Ga2S2Te in Cc, #9, uniaxially strained by -1.5% along [100]; r2SCAN (remark: without LO-TO splitting); ω_max(Γ): 389 cm⁻¹
RbLiZnO2 in P3m1, on the lattice of KLiZnO2; r2SCAN; calculated minimum direct band gap: 2.675 eV